Computed values

Si(001)-(2×1):Cl, reaction SiCl2(g) + Cl* → SiCl3* (insertion in a surface bond) at a surface Si atom, 2.36 nm² cell by r2SCAN+rVV10 -> d(Si-Si) of the new bond, product 2.35 Å, d_Si-Cl (new bond, final state) 2.05 Å